Task: estimate the LDA result for tetragonal CsKHCl [P4mm] (under uniaxial strain of -1.2% in the [001] direction).
Answer: m_e* 0.77 m_e

Task: estimate the PBE result for orthorhombic SrSnTi2O6 [Amm2].
Answer: m_e* 0.93 m_e

Q: What does GLLB-SC give for SnO2 [P3221]?
A: The m_e* is 0.40 m_e.
In experiments on SnO2 (P42/mnm), the electron mass is 0.3 m_e (density-of-states).

Q: What does PBE give for SnGe2O6 [C222]?
A: The m_e* is 0.39 m_e.

Q: What does PBE give for monoclinic Ag3PO4 [C2/c]?
A: The m_e* is 0.59 m_e.

Task: estimate the PBEsol result for PbSrTi2O6 [P4mm] (remark: doubtful).
Answer: m_e* 0.69 m_e

Q: What does rev-vdW-DF2 give for orthorhombic Pb4SSe2Te [Pmm2] (biaxial ε_∥ = -3%, (001) plane) (remark: doubtful: the gap is so narrow that the bands may be inverted)?
A: The m_e* is 0.41 m_e.

Task: estimate the PBEsol result for monoclinic BAl3N4 [C2/m].
Answer: m_e* 0.95 m_e

Q: What does PBEsol give for rhombohedral Ga4P3As [R3m] (remark: doubtful)?
A: The m_e* is 0.17 m_e.

Q: What does PBE give for a two-dimensional crystal of BiCl3?
A: The m_e* is 0.80 m_e.

Q: What does r2SCAN+rVV10 give for monoclinic Ga3AlP3As [Cm] (under uniaxial strain of +3% in the [010] direction)?
A: The m_e* is 0.40 m_e.

Task: estimate the r2SCAN result for rhombohedral GeZrO4 [R-3m].
Answer: m_e* 0.49 m_e